First-principles data

When CuAg₉ (space group Cmmm) is calculated with DFT (r2SCAN), the ωp is 8.73 eV, the rms Fermi velocity ⟨v_F²⟩^(1/2) is 13.7 ×10⁵ m/s, the figure of merit ρ0λ is 9.09 ×10⁻¹⁶ Ω m², the ωp,min is 8.59 eV, the maximum plasma energy ħω_p is 8.90 eV and the best-axis ρλ is 8.92 ×10⁻¹⁶ Ω m². We ran r²SCAN+U on SrV₂F₆ (space group P3̄1m) and found that its energy above the ground-state hull is 28 meV per atom and its theoretical density is 3.78 g cm⁻³. We ran DFT (r2SCAN) on Ni₂ZnGa (space group Fm3̄m) and found that its cell volume per atom is 12 Å3/atom. When Li4Ca(BO3)2 (space group Pnnm) is calculated with DFT (r2SCAN), the electron effective mass m* is 0.64 mₑ. When Sn₃Te₂S (space group Immm) is calculated with r²SCAN+rVV10, the minimum Sn–S interatomic distance is 2.91 Å and the minimum Sn–Te interatomic distance is 3.11 Å. We ran DFT (r2SCAN) on MgZr2Pd2Zn2 (space group C2/m) and found that its average Bader charge of Mg is 1.53 e, its average Bader charge of Zr is 1.49 e, its average Bader charge of Pd is -1.80 e and its average Bader charge of Zn is -0.45 e. We ran r²SCAN+rVV10 on PtAuBi₄ (space group P2₁/c) and found that its cell volume per atom is 27 Å3/atom. We ran r²SCAN+U+rVV10 on potassium tetrachloroferrate(III) (space group Pnna) and found that its elastic stiffness C44 is 3.2 GPa, its elastic stiffness C55 is 4.8 GPa and its elastic stiffness C66 is 11.4 GPa. We ran DFT (r2SCAN) on Ag₈VS₆ (space group Pmn2₁) and found that its net spin moment is 0.1 μB per atom. When Rb₂NpCl₆ (space group Fm3̄m) is calculated with r²SCAN+U, the calculated band gap is 2.4 eV. We ran r²SCAN+rVV10 on Ba₂LaGaS₅ (space group Cmc2₁) and found that its shear modulus μ is 22.2 GPa, its modulus of elasticity is 57.1 GPa, its Poisson's ratio is 0.29, its theoretical density is 4.36 g cm⁻³, its bulk modulus −V(∂P/∂V) is 43.6 GPa and its Ranganathan–Ostoja-Starzewski anisotropy index is 0.80. We ran hybrid DFT (HSE06) on AcAlMoO₆ (space group P312) and found that its calculated minimum vertical gap between the valence and conduction bands is 3.52 eV, its calculated SOC-corrected band gap is 3.45 eV and its calculated smallest same-k valence-to-conduction gap with SOC is 3.45 eV. When La₆MgCu₂ (space group Immm) is calculated with DFT (r2SCAN), the Cu–Cu nearest-neighbor distance is 2.59 Å, the minimum La–Cu interatomic distance is 2.90 Å and the minimum La–Mg interatomic distance is 3.28 Å. When PrMn₄Al₈ (space group I4/mmm) is calculated with DFT (r2SCAN), the product of resistivity and electron mean free path along the least favourable axis is 31.8 ×10⁻¹⁶ Ω m². When MoMn2Ni9 (space group P4/mmm) is calculated with DFT (r2SCAN), the enthalpy of formation is -0.1 eV atom⁻¹. We ran r²SCAN shifted to the HSE06 gap on Ba₂Cu₃ZnF₁₄ (space group C2/c) and found that its long-wavelength refractive index is 1.89, its electronic contribution to the dielectric constant is 3.59, its n at 589 nm is 2.42, its double refraction at long wavelengths is 0.346, its double refraction for 589 nm light is 1.250 and its energy at which direct absorption first reaches 1 per micrometre is 2.03 eV.